Compound	Space group	Functional	Remark	Mixing energy relative to La3NOS2 and La3NOSe2 in the C2/m structure [meV/atom]
La3 N1 O1 S1 Se1	Cm	N12	doubtful: it includes the strain energy of another functional's geometry	5.552
La6 N2 O2 S1 Se3	Cm	DFT-HSE06	doubtful: it includes the strain energy of another functional's geometry	7.364